{"formula": "BaScNi4P4", "sg": "P4/mmm, no. 123", "xc": "r²SCAN", "unscreened plasma frequency [eV]": 3.88, "rms band velocity at the Fermi level [×10⁵ m/s]": 3.99, "product of electrical resistivity ρ and carrier mean free path λ [×10⁻¹⁶ Ω m²]": 13.8, "smallest intraband plasma frequency [eV]": 2.86, "maximum plasma energy ħω_p [eV]": 4.29, "ρ × λ (best axis) [×10⁻¹⁶ Ω m²]": 11.4}
{"formula": "Mg14ZnBi", "sg": "P-6m2, no. 187", "xc": "r²SCAN", "unscreened plasma frequency [eV]": 4.81, "rms band velocity at the Fermi level [×10⁵ m/s]": 7.34, "product of electrical resistivity ρ and carrier mean free path λ [×10⁻¹⁶ Ω m²]": 16.5, "smallest intraband plasma frequency [eV]": 4.56, "maximum plasma energy ħω_p [eV]": 5.27, "ρ × λ (best axis) [×10⁻¹⁶ Ω m²]": 14.4}
{"formula": "Ba2Au3ZnSn4", "sg": "P-4m2, no. 115", "xc": "r²SCAN", "unscreened plasma frequency [eV]": 4.71, "rms band velocity at the Fermi level [×10⁵ m/s]": 7.83, "product of electrical resistivity ρ and carrier mean free path λ [×10⁻¹⁶ Ω m²]": 18.0, "smallest intraband plasma frequency [eV]": 3.17, "maximum plasma energy ħω_p [eV]": 5.32, "ρ × λ (best axis) [×10⁻¹⁶ Ω m²]": 14.1}
{"formula": "MgInCr4Se8", "sg": "F-43m, no. 216", "xc": "r²SCAN", "unscreened plasma frequency [eV]": 1.67, "rms band velocity at the Fermi level [×10⁵ m/s]": 2.20, "product of electrical resistivity ρ and carrier mean free path λ [×10⁻¹⁶ Ω m²]": 45.6, "spin polarization P of the electric current [%]": 44}
{"formula": "SrLaCu2", "sg": "R3m, no. 160", "xc": "r²SCAN+rVV10", "unscreened plasma frequency [eV]": 2.65, "rms band velocity at the Fermi level [×10⁵ m/s]": 3.01, "product of electrical resistivity ρ and carrier mean free path λ [×10⁻¹⁶ Ω m²]": 22.5, "smallest intraband plasma frequency [eV]": 1.82, "maximum plasma energy ħω_p [eV]": 2.99, "ρ × λ (best axis) [×10⁻¹⁶ Ω m²]": 18.6}
{"formula": "Y4Sb3Se", "sg": "Cmmm, no. 65", "xc": "r²SCAN+rVV10", "unscreened plasma frequency [eV]": 3.61, "rms band velocity at the Fermi level [×10⁵ m/s]": 7.64, "product of electrical resistivity ρ and carrier mean free path λ [×10⁻¹⁶ Ω m²]": 28.9, "smallest intraband plasma frequency [eV]": 3.59, "maximum plasma energy ħω_p [eV]": 3.63, "ρ × λ (best axis) [×10⁻¹⁶ Ω m²]": 28.4}
{"formula": "Ni8Ga2Sb", "sg": "C2/m, no. 12", "xc": "r²SCAN", "unscreened plasma frequency [eV]": 4.20, "rms band velocity at the Fermi level [×10⁵ m/s]": 3.09, "product of electrical resistivity ρ and carrier mean free path λ [×10⁻¹⁶ Ω m²]": 9.58, "smallest intraband plasma frequency [eV]": 3.98, "maximum plasma energy ħω_p [eV]": 4.50, "ρ × λ (best axis) [×10⁻¹⁶ Ω m²]": 8.66}
{"formula": "Ni5Zn", "sg": "P-62m, no. 189", "xc": "r²SCAN", "unscreened plasma frequency [eV]": 5.44, "rms band velocity at the Fermi level [×10⁵ m/s]": 3.03, "product of electrical resistivity ρ and carrier mean free path λ [×10⁻¹⁶ Ω m²]": 7.62, "smallest intraband plasma frequency [eV]": 5.05, "maximum plasma energy ħω_p [eV]": 5.63, "ρ × λ (best axis) [×10⁻¹⁶ Ω m²]": 7.50}
{"formula": "Pd8Ga2P", "sg": "C2/m", "xc": "r²SCAN", "unscreened plasma frequency [eV]": 3.48, "rms band velocity at the Fermi level [×10⁵ m/s]": 4.80, "product of electrical resistivity ρ and carrier mean free path λ [×10⁻¹⁶ Ω m²]": 21.2, "smallest intraband plasma frequency [eV]": 2.77, "maximum plasma energy ħω_p [eV]": 4.36, "ρ × λ (best axis) [×10⁻¹⁶ Ω m²]": 14.2}
{"formula": "Ba3Pd7Ge4", "sg": "C2/m", "xc": "r²SCAN", "unscreened plasma frequency [eV]": 2.36, "rms band velocity at the Fermi level [×10⁵ m/s]": 2.95, "product of electrical resistivity ρ and carrier mean free path λ [×10⁻¹⁶ Ω m²]": 29.5, "smallest intraband plasma frequency [eV]": 1.44, "maximum plasma energy ħω_p [eV]": 3.00, "ρ × λ (best axis) [×10⁻¹⁶ Ω m²]": 20.2}
{"formula": "Hf3VFe4", "sg": "P4/mmm, no. 123", "xc": "r²SCAN", "unscreened plasma frequency [eV]": 3.98, "rms band velocity at the Fermi level [×10⁵ m/s]": 3.98, "product of electrical resistivity ρ and carrier mean free path λ [×10⁻¹⁶ Ω m²]": 13.8, "smallest intraband plasma frequency [eV]": 3.62, "maximum plasma energy ħω_p [eV]": 4.15, "ρ × λ (best axis) [×10⁻¹⁶ Ω m²]": 12.1}
{"formula": "HfCuGa", "sg": "P63/mmc, no. 194", "xc": "r²SCAN", "unscreened plasma frequency [eV]": 4.88, "rms band velocity at the Fermi level [×10⁵ m/s]": 4.89, "product of electrical resistivity ρ and carrier mean free path λ [×10⁻¹⁶ Ω m²]": 10.9, "smallest intraband plasma frequency [eV]": 4.78, "maximum plasma energy ħω_p [eV]": 5.06, "ρ × λ (best axis) [×10⁻¹⁶ Ω m²]": 9.71}